First-principles data

gaseous Htriaz⁻, doublet, anion of: 1,3-diisopropyltriazene by ωB97X-D3(BJ) (remark: more diffuse functions might bind the anion more; the ion is at best metastable) -> shortest C-H bond length 1.100 Å, longest C-H bond length 1.116 Å, shortest C-C bond length 1.528 Å, longest C-C bond length 1.539 Å, shortest C-N bond length 1.448 Å, longest C-N bond length 1.466 Å
one Sn atom on free-standing monolayer h-BN with a four-atom hole (one N and its three neighbours) whose 6 rim atoms each carry one H, where it lands, in a periodic sheet of 74 atoms by r2SCAN+rVV10 -> highest filled level relative to the vacuum (on the atom's side) -4.15 eV, lowest empty level relative to the vacuum (on the atom's side) -2.35 eV
a-InGaZnO$_4$ (cooling rate 3 K/ps), Ga atom (bonded to 4 O at 1.83 to 1.89 Å), defect-free, quenched sample 5 by HSE06 on r2SCAN geometries (remark: such values missed their lab check; a learned potential made the glass) -> quadrupole coupling C_Q of ⁷¹Ga -16.4 MHz
Ru(0001)-p(2×2)-O (θ = 1/4, hcp sites), surface Ru atom (bonded to H and 9 Ru; 1.2 Å below the adsorbate-free surface's top heavy atom; one of 3 alike) beside intact adsorbed AlEt3, coverage 0.99 per nm² by RPBE ΔSCF on r2SCAN+rVV10 geometries (remark: its lab check passed, but had no case like this) -> core-level Ru 3d5/2 binding energy (from the Fermi level, calibrated to one measured line) 279.60 eV, core-level Ru 3d5/2 binding-energy shift (relative to the substrate's own line) -0.40 eV
gas-phase reaction WO2Br2 + NH3 → WO2Br(NH2) + HBr by ωB97M-V//PBE0-D3(BJ) (remark: not checked against measurements) -> reaction enthalpy at 298 K 29.6 kJ/mol, Gibbs energy of reaction at 298 K and 1 bar 29 kJ/mol, Gibbs energy of reaction at 500 K and 1 bar 28 kJ/mol, Gibbs energy of reaction at 700 K and 1 bar 26 kJ/mol
monoclinic zirconium dioxide, scandium substituting for zirconium, charge -1, atom: O with 2 Zr at 2.03 to 2.12 Å and 1 Sc at 2.07 Å, 2.1 Å from the defect by r²SCAN -> Bader charge of O (ground state) -1.30 e, change in the Bader charge of O (from the perfect crystal) 0.00 e
a-SiO$_2$ (free OH areal density 1.4 nm⁻²), recoil ejection of O from the surface, kick along the outward normal to the O atom, which has 2 O-Si bonds to the surface and lies 0.64 Å below the highest atom, 1.45 nm² cell at 0 K, one trajectory after a recoil of 11.25 eV by r2SCAN molecular dynamics (remark: a learned potential made the glass) -> kinetic energy of the O along the normal (at 4.75 fs) 9.32 eV, kinetic energy of the O along the normal (at 10.37 fs) 5.53 eV, kinetic energy of the O along the normal (at 18.17 fs) 2.36 eV, kinetic energy of the O along the normal (at 27.17 fs) 1.51 eV, kinetic energy of the O along the normal (at 40.67 fs) 0.92 eV, kinetic energy of the O along the normal (at 57.17 fs) 0.66 eV
gaseous SiF3(OSiH3)⁻, doublet, anion of: trifluoro(siloxy)silane by ωB97X-D3(BJ) (remark: the ion is at best metastable) -> highest Hirshfeld spin population on one F atom 0.11, Hirshfeld spin population on the siloxo ligand 0.29
the reaction Ru(dmbd)* → Ru(CH3C(CH2)C(CH2)CH2)* + H* on Ru/Si-terminated CsCl-type RuSi(110), dmbd: 2,3-dimethylbutadiene by harmonic transition-state theory on r2SCAN+rVV10//rev-vdW-DF2 (remark: the same calculation in rev-vdW-DF2 missed its lab check on barriers; the barrier may be too low, as DFT didn't follow the whole path) -> log10 of the forward rate constant in s⁻¹ (200 °C) 2.7, log10 of the forward rate constant in s⁻¹ (300 °C) 4.5, log10 of the forward rate constant in s⁻¹ (400 °C) 5.7, log10 of the backward rate constant in s⁻¹ (300 °C, per site at unit coverages) 8.1
a-GaZnO (Ga:Zn = 1:5), O atom (bonded to 4 Zn; 2.60 Å from the defect) at interstitial H (charge -1; as H on metal; nearest metals Ga at 1.6 Å, Zn at 2.0 Å, Zn at 2.8 Å, Zn at 2.9 Å and Zn at 3.1 Å) by LAK on r2SCAN geometries (remark: such values missed their lab check; a learned potential made the glass; usually not the lowest form at this charge; includes a lasting rearrangement of the glass) -> quadrupole coupling C_Q of ¹⁷O 1.89 MHz
rs-MgO (16-f.u. supercell, 2 Mg replaced with Be), one quasi-random cell, (111) film clamped to the lattice of TiN, space group P1 by PBEsol (remark: not checked against measurements) -> strain energy relative to the stress-free cell 0.4 meV per formula unit, mean in-plane stress (positive if tensile) 1.1 GPa, imposed biaxial strain (positive if tensile) 0.34 %
cubic BAs [F-43m], La on B's site by HSE06 (remark: not converged with the cell's size) -> zero phonon line (electron capture at charge +1) 1.46 eV, relaxation energy (electron capture at charge +1) 0.14 eV, mean phonon energy (electron capture at charge +1) 38 meV, lower bound on the Huang Rhys factor (electron capture at charge +1) 3.8, classical barrier to nonradiative capture (electron capture at charge +1) 3.01 eV, emission peak if radiative (electron capture at charge +1) 1.32 eV
metathesis reaction Ti(CH$_3$)Cl$_3$ + Al(CH$_3$)$_3$ → Ti(CH$_3$)$_2$Cl$_2$ + Al(CH$_3$)$_2$Cl in the gas phase by collision-limit rate theory on ωB97M-V//ωB97X-D3(BJ) (remark: not checked against measurements; no saddle was found, and the real rate may be far lower; a second search found a slower path, over a saddle) -> log10 of an upper bound on the rate constant in cm³ molecule⁻¹ s⁻¹ (100 °C, high-pressure limit) -9.5, log10 of an upper bound on the rate constant in cm³ molecule⁻¹ s⁻¹ (200 °C, high-pressure limit) -9.5, log10 of an upper bound on the rate constant in cm³ molecule⁻¹ s⁻¹ (300 °C, high-pressure limit) -9.4, log10 of an upper bound on the rate constant in cm³ molecule⁻¹ s⁻¹ (400 °C, high-pressure limit) -9.4
(2×1)-reconstructed Si(100) carrying one F on every dimer atom, etch step (*Si)2(*SiF)Si• + CF4(g) → (*Si)2(*SiF)SiF + CF3(g) (the dangling bond taking F from CF4), 1.18 nm² cell by transition-state theory on rev-vdW-DF2//r2SCAN+rVV10 (remark: r2SCAN+rVV10 missed its lab check on barriers; its electronic state is in doubt; semilocal DFT tends to lower or remove radicals' barriers) -> log10 of the rate of crossing the barrier in s⁻¹ (from the gas at 1 Torr, per free site, 25 °C) -10.5, log10 of the rate of crossing the barrier in s⁻¹ (from the gas at 1 Torr, per free site, 250 °C) -4.5, log10 of the rate of crossing the barrier in s⁻¹ (from the gas at 1 Torr, per free site, 600 °C) -1.1, log10 of the rate constant of crossing the barrier in s⁻¹ (from the adsorbed state, 25 °C) -2.8, log10 of the rate constant of crossing the barrier in s⁻¹ (from the adsorbed state, 250 °C) 4.0
anion dissociation (BBr$_2$I⁻ → BBrI⁻ + Br, gas phase) by ωB97M-V//ωB97X-D3(BJ) (remark: not checked against measurements) -> dissociation energy at 0 K 3.33 eV
substrate-free Hf$_{0.5}$Zr$_{0.5}$O$_2$ film with a thickness of 6 cation layers, cut parallel to the (011) plane of the polar Pca21 crystal, polar axis c, Hf and Zr in alternate planes, with 1 × (F⁻ added on the positive face and O replaced by F on the negative face) per 37 Å² cell by r2SCAN+rVV10 (remark: not checked against measurements) -> mean bond length in cation layer 1 (counted from the polarization's positive face) 2.076 Å, mean bond length in cation layer 2 (counted from the polarization's positive face) 2.133 Å, mean bond length in cation layer 3 (counted from the polarization's positive face) 2.141 Å, mean bond length in cation layer 4 (counted from the polarization's positive face) 2.138 Å, mean bond length in cation layer 5 (counted from the polarization's positive face) 2.143 Å, mean bond length in cation layer 6 (counted from the polarization's positive face) 2.080 Å